{"formula": "La3Ir2Zn3", "sg": "#63", "xc": "r2SCAN", "mean atomic volume [Å^3/atom]": 22.7}
{"formula": "BaCaZr8(PO4)12", "sg": "#2", "xc": "r²SCAN shifted to the HSE06 gap", "optical absorption edge at 1 μm⁻¹ (direct transitions only) [eV]": 6.35, "calculated blueshift of the absorption onset from the bandgap [eV]": 0.04, "optical absorption edge at 10 μm⁻¹ (direct transitions only) [eV]": 6.61, "direct absorption coefficient at 589 nm [per μm]": 0.00, "ideal solar cell efficiency for a 0.5 μm thick absorber with direct absorption only [%]": 0.0}
{"formula": "TbBiBr6", "sg": "#5", "xc": "r²SCAN+rVV10", "me* [m0]": 2.00}
{"formula": "La3Ga5Al6", "sg": "#59", "xc": "r2SCAN", "D(EF) [per eV per atom]": 0.30}